Relaxed structures from a DFT study of these cases:
- bulk polar (Pca21) Hf0.5Zr0.5O2; ordered alloy, stress-free
- bulk rutile RuO2; stress-free
- a shorted capacitor of polar (Pca21) Hf0.5Zr0.5O2 (001) between O-ended RuO2(100) electrodes; 10 cation planes thick, ordered alloy, rutile RuO2 strained to fit the film, abrupt single-domain model

They can include metastable forms, forms that only their symmetry keeps from distorting, and reference structures, such as a clean host or a free molecule. Many lattices were held, and may come from another functional. Learned potentials proposed many of the starting structures, and made any amorphous part.

A periodic stack of film and electrode (30 Hf, 180 O, 30 Ru and 30 Zr atoms), relaxed in r2SCAN+rVV10 with its third lattice vector free:
270
Lattice="5.2453 0 0 0.0046 15.1053 0 -1.7282 1.0817 37.265" pbc="T T T"
O 3.433 1.03 0.738
O 0.758 1.523 0.7
O 3.704 11.082 0.716
O 0.77 6.524 0.779
O 3.978 3.615 1.037
O 3.424 6.057 1.01
O 4.08 8.617 0.986
O 1.142 11.405 0.965
O 1.388 13.991 1.006
O 1.327 3.985 1.165
O 1.436 8.842 1.25
O 4.074 13.657 1.166
Zr 2.737 10.088 2.314
Hf 0.052 2.598 2.36
Hf 0.022 7.59 2.445
Hf 0.181 12.616 2.418
Zr 2.723 15.075 2.389
Zr 2.659 4.929 2.508
O 4.447 0.959 3.229
O 1.796 1.574 3.195
O 1.728 6.551 3.286
O 4.483 11.056 3.255
O 1.863 11.608 3.33
O 4.388 6.019 3.378
O 3.666 8.681 3.61
O 3.729 3.57 3.681
O 1.053 3.899 3.721
O 1.018 8.916 3.73
O 3.742 13.695 3.692
O 1.114 14.004 3.652
Zr 2.374 7.623 4.938
Hf 5.007 15.002 4.941
Zr 2.363 2.564 4.969
Hf 4.998 4.939 5.005
Hf 5.013 9.983 4.964
Zr 2.425 12.67 4.997
O 3.266 0.896 5.725
O 0.635 1.54 5.768
O 3.257 5.944 5.776
O 0.656 6.564 5.819
O 3.294 10.999 5.77
O 0.659 11.62 5.786
O 3.987 8.611 6.215
O 1.34 14.017 6.237
O 3.963 3.565 6.25
O 1.332 3.919 6.26
O 1.346 8.969 6.251
O 3.996 13.66 6.255
Hf 0.081 2.593 7.504
Zr 2.692 4.958 7.509
Hf 0.087 7.63 7.503
Zr 2.709 9.985 7.497
Hf 0.098 12.657 7.503
Zr 2.709 15.023 7.503
O 4.446 0.941 8.303
O 1.822 1.589 8.273
O 4.445 5.978 8.31
O 1.813 6.622 8.299
O 4.462 11.014 8.304
O 1.836 11.666 8.277
O 3.752 3.594 8.793
O 1.105 3.943 8.797
O 3.759 8.631 8.774
O 1.118 8.99 8.791
O 3.762 13.668 8.793
O 1.122 14.024 8.792
Zr 2.384 2.585 10.04
Hf -0.248 4.94 10.04
Zr 2.387 7.623 10.04
Hf -0.237 9.976 10.036
Zr 2.391 12.658 10.04
Hf -0.24 15.007 10.039
O 3.267 0.906 10.818
O 0.636 1.553 10.838
O 3.263 5.939 10.815
O 0.636 6.59 10.838
O 3.265 10.978 10.797
O 0.645 11.634 10.838
O 3.973 3.578 11.337
O 1.329 3.933 11.328
O 3.976 8.618 11.31
O 1.331 8.975 11.322
O 3.981 13.654 11.34
O 1.339 14.014 11.339
Hf 0.087 2.589 12.577
Zr 2.7 4.942 12.574
Hf 0.081 7.63 12.567
Zr 2.701 9.996 12.565
Hf 0.105 12.676 12.579
Zr 2.719 15.019 12.584
O 1.829 1.589 13.346
O 1.82 6.619 13.338
O 4.471 11.011 13.332
O 4.448 0.944 13.399
O 4.438 5.978 13.382
O 1.83 11.675 13.365
O 3.757 8.637 13.822
O 1.122 8.985 13.844
O 3.753 3.592 13.877
O 1.113 3.945 13.862
O 3.773 13.667 13.888
O 1.125 14.035 13.895
Zr 2.389 2.561 15.119
Hf -0.249 4.919 15.103
Zr 2.401 7.614 15.088
Hf -0.221 9.997 15.074
Zr 2.379 12.7 15.135
Hf -0.247 15.011 15.147
O 3.279 10.996 15.808
O 3.27 0.907 15.937
O 0.629 1.573 15.895
O 3.293 5.965 15.937
O 0.633 6.575 15.875
O 0.671 11.623 15.962
O 3.984 8.64 16.306
O 3.974 3.589 16.432
O 1.334 3.93 16.387
O 1.325 8.954 16.359
O 3.98 13.651 16.453
O 1.34 14.044 16.456
Zr 2.661 10.049 17.54
Zr 2.674 4.908 17.647
Hf 0.031 7.605 17.581
Hf 0.09 2.568 17.66
Hf 0.143 12.726 17.706
Zr 2.762 15.017 17.751
O 1.755 6.597 18.328
O 1.847 1.622 18.419
O -0.821 11.059 18.406
O -0.733 0.916 18.494
O 1.841 11.668 18.46
O 4.307 6.092 18.645
O 3.709 8.684 18.749
O 1.074 3.972 18.928
O 1.092 8.938 18.881
O 3.741 3.59 18.983
O 3.842 13.623 19.024
O 1.195 14.061 19.029
Zr 2.43 7.59 20.029
Hf -0.265 9.982 20.035
Zr 2.344 2.559 20.243
Hf -0.357 4.862 20.257
Zr 2.4 12.68 20.308
Hf -0.257 14.94 20.347
O 3.28 0.896 20.867
O 0.857 11.389 20.939
O 1.006 6.324 20.973
O 3.844 8.733 21.185
O 0.811 1.329 21.289
O 3.612 6.251 21.333
O 3.541 11.177 21.265
O 1.042 3.812 21.392
O 1.219 8.8 21.398
O 3.721 3.661 21.568
O 3.821 13.699 21.607
O 1.179 13.811 21.565
Zr 2.218 5.165 22.54
Hf -0.161 7.594 22.46
Hf -0.16 12.266 22.584
Zr 2.506 9.831 22.719
Zr 2.45 15.142 22.766
Hf 0.127 2.604 22.893
O 3.844 1.26 23.443
O 0.421 5.954 23.431
O 1.525 11.363 23.52
O 3.6 8.414 23.634
O 1.819 3.536 23.716
O 4.117 10.963 23.886
O -0.11 13.676 23.915
O 1.058 1.038 24.037
O 0.931 8.579 23.983
O 2.576 13.718 24.237
O 2.813 6.002 24.289
O -0.795 3.568 24.414
Ru -0.683 9.326 25.145
Ru 2.711 11.894 25.137
Ru 1.148 6.803 25.163
Ru 0.987 14.383 25.232
Ru -0.656 1.764 25.309
Ru 2.854 4.259 25.286
O 2.924 10.086 25.942
O -0.46 7.575 25.985
O 3.003 2.504 26.109
O 1.256 5.068 26.052
O 1.18 12.642 26.073
O -0.582 15.117 26.105
O 2.117 7.575 26.596
O 0.317 10.095 26.563
O 3.781 12.572 26.571
O 2.05 15.123 26.639
O 0.367 2.542 26.708
O 3.87 5.058 26.674
Ru 1.926 9.342 27.449
Ru 1.96 1.774 27.541
Ru 0.241 4.332 27.521
Ru 3.735 6.856 27.47
Ru 0.121 11.826 27.483
Ru 3.628 14.328 27.516
O 3.556 8.627 28.318
O 1.751 11.095 28.328
O 3.548 1 28.397
O 1.853 3.584 28.378
O 0.097 6.114 28.364
O -0.014 13.584 28.368
O 0.921 1.009 28.96
O -0.769 3.575 28.976
O 2.725 6.137 28.971
O 0.93 8.617 28.972
O -0.88 11.086 28.966
O 2.605 13.57 28.96
Ru -0.65 1.784 29.815
Ru 2.882 4.355 29.826
Ru 1.101 6.849 29.845
Ru -0.709 9.325 29.839
Ru 2.737 11.804 29.828
Ru 1.013 14.333 29.811
O 3.024 2.584 30.649
O 1.268 5.082 30.708
O -0.528 7.558 30.711
O 2.902 10.035 30.698
O 1.132 12.564 30.691
O -0.569 15.096 30.668
O 0.409 2.558 31.232
O 2.066 15.146 31.188
O -1.347 5.04 31.323
O 0.276 10.051 31.329
O 3.737 12.558 31.281
O 2.097 7.534 31.357
Ru 2.036 1.832 32.057
Ru 3.601 14.358 32.096
Ru 0.277 4.293 32.174
Ru 3.728 6.789 32.215
Ru 1.89 9.306 32.209
Ru 0.096 11.83 32.163
O 3.588 1.014 32.95
O 1.717 11.095 33.045
O -0.097 13.617 32.968
O 1.889 3.562 33.059
O 0.108 6.036 33.111
O 3.512 8.564 33.076
O 1.019 1.05 33.411
O -0.765 3.424 33.564
O -0.968 11.116 33.617
O 2.481 13.697 33.561
O 2.755 5.995 33.698
O 0.86 8.572 33.681
Ru -0.549 1.601 34.427
Ru 0.856 14.514 34.399
Ru 2.985 4.191 34.526
Ru 1.151 6.801 34.53
Ru -0.769 9.365 34.501
Ru 2.686 11.971 34.465
O 1.021 12.777 35.287
O 3.179 2.348 35.353
O 2.824 10.197 35.405
O -0.394 7.601 35.52
O -0.754 15.089 35.505
O 0.592 2.403 35.632
O 1.557 5.103 35.679
O -1.08 4.791 35.949
O 2.216 7.61 35.921
O -1.591 12.621 35.86
O 1.829 15.122 36.009
O 0.042 10.201 36.064
Zr 0.613 3.754 37.116
Hf 3.212 6.181 37.113
Hf 3.262 16.138 37.12
Zr 0.714 8.539 37.173
Hf -1.618 10.985 37.204
Zr 0.901 13.697 37.217
